Relaxed structures from a DFT study of Ni on In's site at the P core of the 30° Shockley partial in InP (F-43m)

They can include metastable forms and reference structures, such as a clean host or a free molecule. Learned potentials proposed many of the starting structures, and made any amorphous part.

The defect in the dipole's cell (In287NiP288, net moment 1 μB), relaxed in r2SCAN:
576
Lattice="22.3452 -20.4671 0.9988 21.172 20.4671 -0.9253 0 0 16.707" pbc="T T T"
P 13.009 9.783 -0.402
P 27.52 9.787 -0.251
In 15.436 10.629 -0.276
In 29.912 10.671 -0.332
P 15.47 13.195 -0.254
P 17.894 6.385 -0.225
P 25.143 6.378 -0.19
In 20.313 7.228 -0.188
In 27.546 7.235 -0.245
P 20.292 9.784 -0.205
In 22.707 10.634 -0.198
P 22.717 13.19 -0.16
In 17.898 14.042 -0.175
In 25.128 14.047 -0.188
In 25.21 3.824 -0.125
P 17.974 16.602 -0.086
P 25.197 16.599 -0.102
In 20.405 17.468 -0.061
In 15.835 0.43 0.041
In 22.932 0.413 0.031
P 13.506 -0.491 0.146
P 18.28 -3.831 0.211
In 20.686 -2.986 0.174
In 27.988 -2.988 0.246
In 13.432 -3.053 0.325
P 30.528 -7.235 0.396
P 32.978 -3.751 0.382
In 11.157 -6.433 0.536
In 32.949 -6.336 0.49
P 8.746 -7.265 0.633
P 11.071 -3.924 0.722
In 6.45 -3.021 0.794
In 35.421 -2.933 0.844
P 6.41 -0.449 0.876
In 4.083 0.459 0.995
P 42.95 -0.437 1.088
In 40.555 0.426 1.15
P 4.414 2.999 1.245
P 35.61 -0.394 1.258
In 6.873 3.809 1.313
P 6.926 6.374 1.424
In 35.927 3.901 1.515
P 9.966 -0.881 1.627
P 35.968 6.447 1.557
In 9.361 7.195 1.617
P 11.865 2.875 1.716
P 33.524 3.127 1.695
In 31.144 7.296 1.708
P 31.131 9.835 1.733
In 11.796 10.663 1.667
In 14.274 3.792 1.844
P 14.236 6.36 1.764
P 28.762 6.389 1.833
P 16.654 9.78 1.822
In 26.334 10.664 1.844
In 28.818 3.833 1.903
P 21.53 6.382 1.907
In 16.659 7.217 1.851
In 23.941 7.237 1.899
P 23.924 9.795 1.886
In 19.075 10.63 1.88
P 19.099 13.19 1.916
P 26.357 13.222 1.877
In 21.517 14.045 1.933
P 31.267 -0.457 2.002
P 19.182 2.976 1.956
P 26.425 2.968 1.965
In 21.593 3.825 1.975
P 21.585 16.603 2.022
In 24.007 17.46 1.994
P 24.171 -0.444 2.117
In 12.157 0.336 2.138
In 19.337 0.424 2.139
In 26.568 0.415 2.086
In 21.94 -16.62 2.245
P 16.94 -0.428 2.188
P 19.528 -17.482 2.29
P 22.006 -14.062 2.334
In 24.424 -13.215 2.341
In 21.988 -6.393 2.342
P 21.919 -3.838 2.266
In 17.07 -2.983 2.3
In 24.332 -2.996 2.275
In 33.51 0.661 2.328
In 17.202 -13.184 2.396
P 24.444 -10.654 2.373
P 17.199 -10.633 2.427
In 19.607 -9.79 2.377
In 26.866 -9.815 2.419
P 26.854 -7.253 2.389
P 19.578 -7.236 2.36
P 14.681 -3.842 2.409
P 29.229 -3.845 2.364
In 31.648 -2.963 2.404
In 14.736 -6.392 2.454
In 29.276 -6.405 2.465
Ni 10.017 -2.989 2.535
P 31.729 -10.692 2.563
In 12.369 -9.794 2.568
P 12.346 -7.255 2.619
P 34.166 -7.224 2.604
In 7.586 -6.327 2.723
In 36.601 -6.404 2.824
P 7.852 -3.788 2.751
In 7.91 0.357 2.792
P 36.664 -3.841 2.912
In 39.115 -3.01 3.01
P 2.973 -0.443 3.093
P 39.368 -0.459 3.226
In 0.589 0.433 3.15
In 36.983 0.381 3.327
P 8.149 2.89 3.374
P 37.099 2.963 3.562
In 10.588 3.713 3.742
P 10.587 6.302 3.727
In 34.773 7.284 3.663
In 32.376 3.993 3.811
P 32.346 6.517 3.799
In 13.001 7.204 3.833
P 13.009 9.781 3.773
In 29.926 10.67 3.832
In 27.555 7.244 3.923
P 27.527 9.795 3.922
In 15.434 10.632 3.9
P 15.461 13.198 3.924
P 15.517 2.96 3.969
P 30.037 2.967 3.974
In 17.94 3.811 4.027
In 25.215 3.824 4.046
P 17.886 6.371 3.951
P 25.153 6.38 3.984
In 20.305 7.223 3.987
P 20.292 9.782 3.968
In 22.707 10.639 3.973
P 22.73 13.198 4.009
In 17.889 14.04 4.006
In 25.144 14.063 3.969
P 25.251 16.621 4.039
In 30.117 0.39 4.13
P 22.815 2.969 4.07
P 17.955 16.599 4.104
In 20.382 17.461 4.118
P 27.733 -0.456 4.21
P 20.582 -0.437 4.213
In 15.63 0.409 4.232
In 22.975 0.418 4.2
P 23.133 -17.476 4.331
In 25.559 -16.619 4.338
In 20.704 -2.99 4.349
In 18.321 -16.623 4.389
P 25.63 -14.059 4.434
In 20.799 -13.207 4.428
P 23.204 -7.244 4.438
P 18.303 -3.838 4.379
P 25.558 -3.85 4.383
In 13.362 -3.017 4.448
In 27.976 -3.001 4.426
P 13.2 -0.452 4.36
P 18.389 -14.062 4.471
In 28.059 -13.22 4.501
P 28.092 -10.654 4.519
P 20.811 -10.647 4.463
In 15.997 -9.789 4.527
In 23.226 -9.802 4.458
P 15.969 -7.243 4.522
In 18.368 -6.391 4.451
In 25.623 -6.407 4.465
P 10.918 -3.738 4.518
P 32.99 -3.735 4.549
P 13.598 -10.646 4.621
In 30.519 -9.805 4.631
P 30.533 -7.229 4.571
In 11.098 -6.301 4.667
In 32.953 -6.323 4.662
P 8.735 -7.255 4.795
In 6.534 -3.029 4.825
In 35.459 -2.977 5.01
P 6.75 -0.451 4.979
In 4.315 0.414 5.121
In 33.59 0.654 5.137
P 42.884 -0.444 5.283
In 40.5 0.43 5.358
P 4.453 2.974 5.406
P 35.836 -0.47 5.461
In 6.899 3.794 5.452
P 6.937 6.364 5.582
In 35.956 3.908 5.666
P 35.978 6.452 5.738
In 9.366 7.196 5.784
In 11.796 10.666 5.84
P 11.839 2.88 5.923
P 33.571 3.102 5.866
P 14.23 6.355 5.945
In 31.14 7.302 5.906
P 31.128 9.84 5.914
In 14.267 3.787 6.031
In 28.814 3.835 6.039
P 28.759 6.391 6.007
In 16.656 7.213 6.026
P 16.653 9.776 5.995
In 26.312 10.628 6.016
P 19.184 2.972 6.127
P 26.422 2.968 6.141
In 21.593 3.82 6.146
P 21.525 6.375 6.08
In 23.935 7.223 6.069
P 23.904 9.777 6.06
In 19.076 10.626 6.054
P 19.104 13.187 6.087
P 26.303 13.177 6.056
In 21.523 14.046 6.101
In 24.024 17.475 6.133
P 31.477 -0.385 6.205
P 21.601 16.605 6.18
P 16.956 -0.439 6.277
P 24.159 -0.445 6.314
In 19.349 0.42 6.269
In 26.55 0.416 6.291
In 21.929 -16.615 6.424
In 17.06 -2.992 6.443
P 19.515 -17.478 6.468
P 22.001 -14.057 6.511
In 24.418 -13.202 6.518
P 24.445 -10.643 6.549
P 19.577 -7.233 6.545
In 21.988 -6.393 6.523
P 14.664 -3.854 6.507
P 21.918 -3.838 6.452
P 29.257 -3.821 6.536
In 24.33 -2.997 6.457
In 17.21 -13.18 6.572
P 17.201 -10.63 6.612
In 19.609 -9.787 6.557
In 26.869 -9.803 6.598
P 26.865 -7.24 6.565
In 14.741 -6.404 6.605
In 29.289 -6.387 6.639
In 31.677 -2.916 6.572
In 12.091 0.386 6.553
P 31.73 -10.692 6.736
In 12.369 -9.805 6.699
P 12.345 -7.264 6.69
P 34.164 -7.222 6.779
In 9.956 -3.139 6.84
In 7.535 -6.444 6.9
In 36.601 -6.411 7.012
P 7.539 -3.904 6.982
P 36.656 -3.848 7.114
In 39.099 -2.996 7.198
P 3.014 -0.428 7.177
In 7.693 0.426 7.21
In 0.621 0.433 7.268
P 39.315 -0.441 7.451
In 36.934 0.469 7.567
P 8.096 2.952 7.577
P 9.935 -0.661 7.725
P 37.103 3.019 7.752
In 34.763 7.299 7.835
In 10.562 3.735 7.939
P 10.577 6.318 7.906
P 13.009 9.786 7.948
In 32.366 3.907 7.953
P 32.359 6.456 7.97
In 12.997 7.21 8.01
In 29.908 10.649 8.013
P 15.552 2.973 8.142
P 30.006 3.002 8.146
P 17.894 6.387 8.127
In 27.544 7.226 8.1
P 20.287 9.782 8.147
P 27.513 9.777 8.099
In 15.438 10.626 8.077
P 15.474 13.191 8.1
In 30.199 0.46 8.243
P 22.806 2.965 8.247
In 17.962 3.833 8.198
In 25.209 3.82 8.222
P 25.14 6.374 8.161
In 20.312 7.227 8.163
In 22.701 10.63 8.151
P 22.705 13.185 8.189
In 17.901 14.04 8.177
In 25.114 14.037 8.152
P 25.14 16.591 8.232
P 17.979 16.6 8.267
In 20.41 17.467 8.286
P 20.529 -0.433 8.395
P 27.809 -0.437 8.37
In 15.85 0.437 8.386
In 22.932 0.412 8.382
P 23.144 -17.477 8.495
In 25.572 -16.621 8.491
In 20.682 -2.986 8.522
P 13.517 -0.484 8.488
In 18.341 -16.61 8.575
P 25.635 -14.061 8.597
In 20.804 -13.2 8.608
P 20.817 -10.642 8.642
In 23.232 -9.796 8.637
P 23.213 -7.238 8.616
In 18.353 -6.384 8.629
In 25.632 -6.397 8.641
P 18.273 -3.829 8.551
P 25.574 -3.838 8.559
In 13.539 -3.042 8.641
In 27.994 -2.987 8.594
P 18.394 -14.052 8.652
In 28.066 -13.232 8.664
P 28.093 -10.662 8.691
In 15.981 -9.784 8.704
P 15.947 -7.231 8.7
P 30.53 -7.233 8.748
P 32.973 -3.745 8.729
P 13.57 -10.618 8.799
In 30.519 -9.811 8.806
In 11.179 -6.562 8.839
In 32.95 -6.334 8.84
P 11.217 -4.05 8.83
P 8.738 -7.282 8.974
In 6.362 -3.01 9.073
In 35.419 -2.963 9.19
P 6.401 -0.446 9.214
In 4.07 0.463 9.338
P 42.967 -0.44 9.446
In 40.577 0.427 9.511
P 35.655 -0.415 9.615
P 4.412 3 9.595
In 6.867 3.823 9.653
P 6.924 6.383 9.773
In 35.959 3.922 9.863
P 35.969 6.464 9.915
P 9.977 -0.648 9.97
In 9.362 7.198 9.97
In 11.798 10.663 10.019
P 11.891 2.916 10.071
P 33.544 3.157 10.071
P 14.244 6.38 10.117
In 31.141 7.297 10.058
P 31.13 9.836 10.087
In 14.299 3.82 10.198
In 28.807 3.84 10.242
P 28.758 6.393 10.185
In 16.668 7.225 10.206
In 23.933 7.226 10.25
P 16.656 9.785 10.177
P 23.905 9.78 10.238
In 19.077 10.631 10.234
In 26.313 10.631 10.194
P 26.308 13.184 10.229
P 19.179 2.975 10.309
P 26.418 2.969 10.316
In 21.59 3.821 10.325
P 21.523 6.376 10.259
P 19.098 13.19 10.271
In 21.516 14.043 10.288
In 23.991 17.467 10.348
P 31.306 -0.449 10.406
In 26.567 0.417 10.434
P 21.576 16.601 10.377
P 16.941 -0.427 10.539
P 24.171 -0.444 10.469
In 12.242 0.401 10.492
In 19.338 0.425 10.49
In 33.547 0.679 10.509
P 19.537 -17.481 10.643
In 21.948 -16.618 10.597
P 21.914 -3.835 10.619
In 24.329 -2.996 10.628
P 22.009 -14.059 10.687
In 17.207 -13.176 10.75
In 24.427 -13.211 10.692
P 24.447 -10.651 10.726
In 19.607 -9.785 10.731
P 19.576 -7.23 10.715
P 26.859 -7.247 10.741
In 21.988 -6.39 10.695
P 29.238 -3.836 10.717
In 17.09 -2.982 10.654
P 17.197 -10.626 10.783
In 26.869 -9.81 10.771
In 14.746 -6.399 10.804
In 29.281 -6.401 10.817
P 14.698 -3.845 10.763
In 9.967 -3.111 10.827
In 31.665 -2.978 10.77
P 31.729 -10.69 10.916
In 12.373 -9.808 10.924
P 12.352 -7.264 10.97
P 34.168 -7.224 10.955
In 7.539 -6.434 11.071
P 7.56 -3.885 11.121
In 7.832 0.42 11.147
In 36.606 -6.411 11.178
P 36.67 -3.846 11.263
In 39.123 -3.015 11.364
P 2.98 -0.439 11.448
In 0.595 0.434 11.509
P 39.372 -0.46 11.583
In 37.005 0.412 11.674
P 8.139 2.924 11.727
P 37.115 2.981 11.915
In 34.772 7.298 12.024
In 10.596 3.717 12.102
P 10.586 6.305 12.081
P 13.009 9.784 12.128
In 32.343 4.008 12.164
P 32.344 6.527 12.153
In 13.002 7.207 12.189
In 29.925 10.667 12.188
P 15.523 2.968 12.324
P 30.013 2.987 12.328
P 17.887 6.373 12.306
P 25.149 6.38 12.337
In 20.306 7.222 12.343
In 27.55 7.245 12.277
P 20.289 9.781 12.324
P 27.524 9.796 12.275
In 15.435 10.633 12.257
In 22.704 10.635 12.331
P 15.463 13.2 12.281
In 25.135 14.053 12.335
P 22.809 2.969 12.422
In 17.947 3.815 12.383
In 25.207 3.826 12.398
P 22.722 13.194 12.366
In 17.892 14.039 12.362
P 25.201 16.614 12.409
In 22.967 0.418 12.549
In 30.094 0.423 12.489
P 17.96 16.599 12.462
In 20.389 17.461 12.481
P 27.728 -0.455 12.561
P 20.575 -0.438 12.566
In 15.648 0.42 12.591
P 23.134 -17.475 12.685
In 18.345 -16.614 12.744
In 25.558 -16.616 12.69
P 18.296 -3.835 12.747
P 25.56 -3.847 12.735
In 20.701 -2.991 12.707
P 13.214 -0.438 12.721
P 18.393 -14.055 12.825
P 25.63 -14.057 12.786
In 20.804 -13.202 12.781
P 20.813 -10.644 12.816
In 23.228 -9.799 12.811
P 23.205 -7.241 12.791
In 18.367 -6.388 12.808
In 25.625 -6.405 12.819
In 13.461 -2.992 12.835
In 27.979 -3.001 12.78
In 28.057 -13.216 12.853
P 28.091 -10.651 12.871
In 15.994 -9.786 12.885
P 15.965 -7.237 12.882
P 30.531 -7.23 12.926
P 32.988 -3.752 12.911
P 13.589 -10.629 12.995
In 30.519 -9.807 12.985
In 11.114 -6.348 13.036
In 32.955 -6.342 13.019
P 11.047 -3.766 13.055
P 8.733 -7.253 13.153
In 6.449 -3 13.259
P 6.743 -0.439 13.344
In 35.45 -2.996 13.354
In 4.303 0.422 13.486
P 42.887 -0.444 13.64
In 40.503 0.432 13.716
In 33.55 0.67 13.663
P 35.793 -0.462 13.765
P 4.447 2.98 13.762
In 6.888 3.809 13.813
P 6.934 6.374 13.937
In 35.969 3.914 14.019
P 35.975 6.456 14.093
In 9.367 7.197 14.141
P 33.562 3.133 14.208
In 11.798 10.663 14.197
P 11.839 2.879 14.278
P 14.231 6.356 14.3
In 31.135 7.316 14.262
P 31.126 9.854 14.273
In 14.267 3.788 14.388
In 28.794 3.851 14.403
P 21.525 6.375 14.436
P 28.754 6.404 14.362
In 16.656 7.214 14.382
In 23.935 7.224 14.426
P 16.654 9.778 14.351
P 23.906 9.778 14.415
In 19.077 10.627 14.411
In 26.313 10.63 14.374
P 19.106 13.187 14.444
P 26.306 13.179 14.415
P 19.184 2.973 14.485
P 26.409 2.971 14.493
In 21.594 3.82 14.503
In 21.525 14.046 14.463
P 21.604 16.605 14.549
In 24.028 17.474 14.527
P 16.956 -0.437 14.64
P 31.43 -0.407 14.553
In 19.349 0.421 14.627
In 26.53 0.419 14.638
P 24.145 -0.447 14.662
P 19.52 -17.478 14.826
In 21.934 -16.614 14.781
P 21.917 -3.839 14.806
In 17.062 -2.989 14.825
In 24.329 -2.998 14.811
P 22.003 -14.056 14.865
In 17.21 -13.179 14.927
In 24.42 -13.202 14.873
P 24.446 -10.643 14.902
In 19.609 -9.788 14.911
P 19.576 -7.234 14.899
P 26.864 -7.241 14.919
In 21.987 -6.394 14.877
P 14.664 -3.845 14.921
P 29.253 -3.822 14.893
In 31.68 -2.946 14.942
In 12.089 0.386 14.922
P 17.2 -10.629 14.967
In 26.87 -9.805 14.953
In 14.741 -6.394 14.967
In 29.288 -6.39 14.996
P 31.731 -10.692 15.091
In 12.361 -9.772 15.079
P 12.334 -7.222 15.098
P 34.166 -7.226 15.137
In 7.538 -6.441 15.27
P 7.535 -3.901 15.345
In 9.944 -3.116 15.324
In 36.599 -6.402 15.366
P 36.648 -3.836 15.468
P 3.015 -0.427 15.543
In 39.095 -2.997 15.551
In 0.621 0.432 15.628
In 7.692 0.433 15.586
P 39.282 -0.438 15.789
In 36.894 0.467 15.929
P 8.089 2.959 15.928
P 9.934 -0.636 16.089
P 37.094 3.016 16.105
In 34.76 7.299 16.196
In 10.557 3.729 16.297
In 32.349 3.915 16.326
P 10.575 6.314 16.261
P 32.353 6.462 16.316
In 12.995 7.206 16.367
P 15.547 2.968 16.498
P 29.991 3.003 16.491
In 30.159 0.461 16.605
P 22.808 2.967 16.604
In 17.958 3.831 16.556
P 27.777 -0.44 16.709
P 20.53 -0.433 16.751
P 23.144 -17.477 16.852
In 18.334 -16.612 16.929
In 25.571 -16.62 16.853
P 25.571 -3.842 16.911
P 18.392 -14.055 17.005
P 25.634 -14.061 16.953
In 20.803 -13.203 16.962
In 28.066 -13.234 17.025
P 28.093 -10.665 17.047
P 20.817 -10.645 16.994
In 23.231 -9.799 16.991
P 23.212 -7.242 16.968
In 18.352 -6.387 16.985
In 25.63 -6.4 16.995
In 15.981 -9.782 17.06
P 15.946 -7.23 17.058
P 13.57 -10.617 17.157
In 30.518 -9.812 17.161
